First-principles data

Formula	Case	Theory	Electronic density of states near the Fermi level (within about 0.2 eV) [states/eV per atom]	Average Fermi velocity [10⁵ m/s]	Electron spin polarization in an energy window around E_F [%]	Maximum site-projected spin moment [μ_B]	Strain energy [meV/atom]	Average in-plane normal stress (+ tensile, − compressive) [GPa]
L21 AlCo2Mn	+1.6% biaxial (001) strain at constant perpendicular cell length	r2SCAN-L	0.586	1.733	57.96	2.798	7.412	6.452